Q: What does DFT (r2SCAN) give for BaNi3As2 [C2/m, #12]?
A: The formation enthalpy is -0.6 eV per atom.

Q: What does DFT (r2SCAN) give for a neutral vacant Se site in Cu2GaAlSe2S2 [C2, #5]?
A: The vacancy-induced change in total magnetic moment is 0.00 μB.

Q: What does DFT (r2SCAN) give for VWHg [Pbcm, #57]?
A: The maximum local magnetic moment is 1.61 μB, the saturation magnetisation μ_0M_s is 0.00 T, the unsigned degree of spin polarisation at EF is 0.00 % and the magnetic energy difference ΔE = E_other − EFM (lowest-energy other order) is -107 meV per magnetic atom.

Q: What does r²SCAN+rVV10 give for Te2S [C2, #5]?
A: The D_calc is 5.31 g/cm³, the energy above the convex hull of competing phases is 19 meV per atom and the cohesion energy is 2.68 eV per atom.

Q: What does the study of a defect (r²SCAN, against HSE06's band edges) give for H at an interstitial site in NaLi3B4C4 [P-3m1, #164]?
A: The ΔHf of the defect at EF = E_VBM + Eg/2 in its most favorable growth limit is 1.77 eV.

Q: What does r²SCAN+rVV10 give for the (0001) facet of Cs2Zr5N6 [P-3, #147]?
A: The work function Φ is 2.1 eV.

Q: What does DFT (r2SCAN) give for L12 MnPt3?
A: The G is 93 GPa and the elastic modulus is 247 GPa.

Task: estimate the r²SCAN+rVV10 result for NaCa3C16Cl3 [P3m1, #156].
Answer: G 56 GPa and elastic modulus 139 GPa

Task: estimate the DFT (r2SCAN) result for the (211) surface of Os2TaAl [Fm-3m].
Answer: surface energy 3.5 J m⁻²

Q: What does r²SCAN+U give for UTaO5 [C2/c]?
A: The D_calc is 8.45 g/cm³ and the energy above the convex hull of competing phases is -11 meV per atom.

Q: What does DFT (r2SCAN) give for Hf6Ga2Pb3C3 [R-3m, #166]?
A: The weighted surface energy of the Wulff shape is 0.70 J m⁻², the area fraction of the dominant facet family in the Wulff shape is 68 %, the equilibrium crystal shape (ECS) flatness is 4.04, the elongation of the equilibrium morphology is 1, the equilibrium morphology sphericity is 0.66 and the ΔEf (5 nm particle) is -0.520 eV per atom.

Q: What does r²SCAN+rVV10 give for Nb4Pt4In3Ga [P-43m, #215]?
A: The G is 70 GPa and the elastic modulus is 186 GPa.

Task: estimate the DFT (r2SCAN) result for NaPb2NdTi4O12 [Pm, #6].
Answer: G 49 GPa and elastic modulus 129 GPa

Q: What does DFT (r2SCAN) give for the (101) facet of BiCuCl2F2 [C2/c, #15] (remark: perhaps lowered by a distortion)?
A: The surface energy is 0.1 J m⁻².

Task: estimate the hybrid DFT (HSE06) result for YIn7Ge7O24(CO4) [P1, #1].
Answer: calculated band gap 3.7 eV

Task: estimate the DFT (r2SCAN) result for Tl3Ga5O12 [P21, #4].
Answer: mean atomic volume 13 Å³/atom

Task: estimate the r²SCAN+D4 result for Bi2Se2S [R-3m].
Answer: magnetic moment 0.0 Bohr magnetons per atom

Q: What does DFT (r2SCAN) give for KMoO3(OH) [P212121, #19]?
A: The D_calc is 3.09 g/cm³, the energy above the convex hull of competing phases is 46 meV per atom and the cohesion energy is 4.83 eV per atom.
In the lab, KMoO3(OH) (triclinic, P-1) shows a density of 3.24 g/cm³ (single crystal, directly measured density).

Q: What does hybrid DFT (HSE06) give for GdBi6Ge5SbTe14 [Cm]?
A: The calculated band gap is 1.2 eV.

Q: What does HSE06 without dispersion (on r²SCAN+rVV10's structures) give for α-sodium hydroxide (scheme: MBD-FI, parts: layers)?
A: The HSE06 exfoliation energy without dispersion correction is 1.8 meV/Å².

Task: estimate the DFT (r2SCAN) result for ScO2 [C2/m].
Answer: formation enthalpy -3.1 eV per atom

Task: estimate the DFT (r2SCAN) result for Zn2Sn3Ta2O13 [P-1, #2].
Answer: mean atomic volume 12 Å³/atom

Q: What does DFT (r2SCAN) give for Gd16Ga8O35 [P1, #1]?
A: The incompressibility is 124 GPa.

Q: What does r²SCAN+rVV10 give for the (100) facet of Ra3SiO [Pnma, #62]?
A: The surface energy is 0.5 J m⁻².